Simulation summary

crystal, case, method, remark, result
SiCl2(CH3)(N(CH3)2)(g) + HCl(g) → SiCl3N(CH3)2(g) + CH4(g), -, CCSD(T)//ωB97X-D3(BJ), the same calculation in ωB97M-V missed its lab check on activation energies, activation enthalpy ΔH‡ at 298 K for the singlet pathway from isolated reactants 199.1 kJ/mol
Ta(CH2)(CH3)2Cl2 + HBr abstraction channel of the gas-phase Br + Ta(CH3)3Cl2 reaction, -, PBE0-D3(BJ)//ωB97X-D3(BJ), the same calculation in ωB97M-V missed its lab check on activation energies; the saddle lies below the separated products, enthalpy barrier at 298 K with respect to the free reactants on the doublet potential energy surface 22.6 kJ/mol
gas-phase abstraction Ru(acac)2(CO)2 + CH3 → Ru(CH3C(O)CHC(CH2)O)(acac)(CO)2 + CH4, acac: acetylacetonate, PBE0-D3(BJ)//ωB97X-D3(BJ), the same calculation in ωB97M-V missed its lab check on activation energies, enthalpy barrier at 298 K with respect to the free reactants on the doublet potential energy surface 21.1 kJ/mol
gas-phase formation of WH4(O) and SiH3F from WH3(O)F and SiH4 via ligand exchange, -, CCSD(T)//ωB97X-D3(BJ) (ωB97X-V for some structures), "not checked against measurements; the saddle lies below the separated products; its basis overbinds saddles with such heavy atoms, so the barrier is probably too low", activation enthalpy ΔH‡ at 298 K for the singlet pathway from isolated reactants 51.1 kJ/mol
gas-phase reaction WO2ClI + HI → WO2I2 + HCl, -, PBE0-D3(BJ)//ωB97X-D3(BJ), the same calculation in ωB97M-V missed its lab check on activation energies, activation enthalpy ΔH‡ at 298 K for the singlet pathway from isolated reactants 47.3 kJ/mol
gas-phase ligand exchange SiH2(CH3)(N(CH3)2) + BH3 → SiH3N(CH3)2 + BH2CH3, -, CCSD(T)//ωB97X-D3(BJ), not checked against measurements, activation enthalpy ΔH‡ at 298 K for the singlet pathway from isolated reactants 33.7 kJ/mol
the gas-phase protolysis MoOCl3 + CH3CH(CH3)OH → MoO(CH3CH(CH3)O)Cl2 + HCl, -, r2SCAN-D4//ωB97X-D3(BJ), the same calculation in ωB97M-V missed its lab check on activation energies; the saddle lies below the separated products, enthalpy barrier at 298 K with respect to the free reactants on the doublet potential energy surface -30.2 kJ/mol
gas-phase formation of SiH2F2 and SiH3F from SiHF3 and SiH4 via ligand exchange, -, PW6B95-D3(BJ)//ωB97X-D3(BJ), not checked against measurements, activation enthalpy ΔH‡ at 298 K for the singlet pathway from isolated reactants 165.9 kJ/mol
gas-phase oxidative-addition pathway from CoH(PF3)3 + NH3 to CoH2(NH2)(PF3)3, -, PW6B95-D3(BJ)//ωB97X-D3(BJ), the same calculation in ωB97M-V missed its lab check on activation energies; a lower saddle may exist, "activation enthalpy at 298 K (from separated reactants, quintet path) 317.7 kJ/mol"
gas-phase protolysis Si(CH3)3(N(CH3)2) + CH3CH2OH → Si(CH3)2(N(CH3)2)(OCH2CH3) + CH4, -, PBE0-D3(BJ)//ωB97X-D3(BJ), the same calculation in ωB97M-V missed its lab check on activation energies, activation enthalpy ΔH‡ at 298 K for the singlet pathway from isolated reactants 169.2 kJ/mol
the gas-phase ligand exchange Cu(acac)2 + SiH(CH3)3 → CuH(acac) + Si(CH3)3(OC(CH3)(CHC(CH3)(O))), acac: acetylacetonate, ωB97M-V//ωB97X-D3(BJ), not checked against measurements; the saddle lies below the separated products, enthalpy barrier at 298 K with respect to the free reactants on the doublet potential energy surface 86.5 kJ/mol
gas-phase reaction SiCl(CH3)(OH)2 + H2O → SiCl(OH)3 + CH4, -, ωB97M-V//ωB97X-D3(BJ), this method missed its lab check on activation energies; a lower saddle may exist, activation enthalpy ΔH‡ at 298 K for the singlet pathway from isolated reactants 153.4 kJ/mol